| compound | space group | case | method | volume per atom [Å³ per atom] |
|---|---|---|---|---|
| LuPt2Cu | P4/mmm | - | r2SCAN meta-GGA | 16.1 |
| Ba5P3 | R-3m | - | r2SCAN+rVV10 | 45.1 |
| CaAuC4 | P6/mmm | - | r2SCAN meta-GGA | 14.1 |
| AlTi2C | R-3m | - | r2SCAN meta-GGA | 13.8 |
| ZnHg4Sc2 | P4/mmm | - | DFT (PBEsol) | 20.8 |
| V5Al7LiS16 | P1 | - | r2SCAN+rVV10 | 18.1 |
| Au10MgRb3 | Cmmm | - | r2SCAN meta-GGA | 24.6 |
| Ti6GaC5Sb | P3m1 | - | r2SCAN meta-GGA | 12.3 |
| LaThSe2 | R-3m | - | r2SCAN meta-GGA | 27.2 |
| In21Li17O40 | P1 | - | r2SCAN meta-GGA | 11.3 |
| Cu6SeS2 | P41212 | - | r2SCAN meta-GGA | 15.2 |
| Sc2Lu3N4 | R-3m | spin polarization neglected | r2SCAN meta-GGA | 14.2 |
| Cs2BiS2 | Pc | - | r2SCAN+rVV10 | 38.4 |
| BeRh2O4 | Pnma | - | HSE06 hybrid DFT | 9.5 |
| PdSrO3 | C2/c | - | r2SCAN meta-GGA | 12.7 |
| NdNaO2 | I41/amd | - | r2SCAN meta-GGA | 15.4 |